First-principles data

According to rev-vdW-DF2//r2SCAN+rVV10, the reaction O-[C5H15N2Si]* + Hf(NMe2)4 → O-Hf(NMe2)3* + [C5H15N2Si]NMe2 (Hf(NMe2)4 = tetrakis(dimethylamido)hafnium) at a full inhibitor layer of tris(dimethylamino)(methyl)silane (bound by SiMe(NMe2)3 + H* → SiC5H15N2* + C2H7N; 1.4 per nm²) on amorphous SiO2 with 4.1 OH per nm² (1.45 nm² cell) (remark: not checked against measurements; one patch of a glass that a learned potential made; the slab has a lower form) has an energy of the adsorbed products relative to the separated reactants of 0.04 eV.